First-principles data

1. polar-face SiO2/4H-SiC structure with one Si atom near the interface replaced by Al, 1.4 Å from the SiO2/4H-SiC(000-1) interface (C face, interface 2), on the SiC side, site bonded to 4 C: r²SCAN (remark: one site in one model; one charge is only metastable; includes a wider rearrangement of the stack; the same calculation in HSE06 missed its lab check) thermodynamic charge-state transition energy (+1/0) measured from the valence band top of 4H-SiC -1.30 eV